First-principles data

formula & space group & case & functional & result \\
\hline
LuAg2O4 & I41/a & - & N12 & calculated energy band gap 0.00 eV \\
NbNiPd & Pmmn, #59 & - & WC & DOS within ~0.4 eV of EF 0.703 states/eV per atom \\
TiMnFe2Ir2Al2 & P-4m2, #115 & P-4m2-ordered, unlike-pair fraction 67% & DFT (PBEsol) & a-axis lattice constant 4.150 Å; c lattice constant 5.883 Å; crystallographic density Dx 10.70 g/cm³; mean distance to the closest neighbouring atom 2.533 Å \\
Nb2PbC & P63/mmc, #194 & - & DFT (PBEsol) & DOS within ~0.2 eV of EF 0.417 states/eV per atom \\
high-temperature hexagonal BaAl2O4 & - & +2.4% axial strain along [0001] at fixed cross-section & rigid-ion Morse (force field) & ΔE vs. the undeformed cell 4.999 meV per atom; uniaxial tensile stress (negative in compression) 4.450 GPa \\
ErRu2GeC & Cmcm, #63 & - & DFT (PBEsol) & total magnetic moment per atom 0.54 Bohr magnetons per atom \\
delafossite CuAlO2 & R-3m, #166 & uniaxially strained by +3% along [1-100] & DFT (PBEsol) & calculated energy band gap 1.90 eV \\
KAlTe2 & Immm, #71 & - & HSE06 hybrid DFT & enthalpy of formation -0.88 eV atom⁻¹ \\
MnCoZn2 & I4/mmm, #139 & at p = 6 GPa & DFT (PBEsol) & total magnetic moment per atom 1.06 Bohr magnetons per atom \\
Ta3SiC & Cmcm, #63 & - & DFT (PBEsol) & enthalpy of formation -0.68 eV atom⁻¹ \\
Zn2Sb2O7 & C2/m, #12 & - & HSE06 hybrid DFT & calculated energy band gap 3.46 eV \\
Pt10SnPb & Pmmm, #47 & - & r2SCAN meta-GGA & bulk modulus B 221 GPa \\
Mo6IrRh & Pm-3, #200 & - & rev-vdW-DF2 & DOS within ~0.2 eV of EF 1.273 states/eV per atom \\
Li2ZnSn & F-43m & - & DFT (PBEsol) & enthalpy of formation -0.34 eV atom⁻¹ \\
Cr5Re2 & I4/mmm, #139 & - & revTPSS & DOS within ~0.2 eV of EF 0.926 states/eV per atom \\
BaSnCu2P2 & P-3m1, #164 & - & HSE03 & DOS within ~0.2 eV of EF 0.187 states/eV per atom \\